DFT results

crystal & space group & system & theory & remark & result \\
\hline
gamma-molybdenum monocarbide & - & ε_biax = +0.75% in the (0001) plane & PBEsol & - & volume 10.3 Å³/atom \\
PdCa8 & Fm-3m & - & PBEsol & without LO-TO splitting & highest zone-center phonon 206 cm-1 \\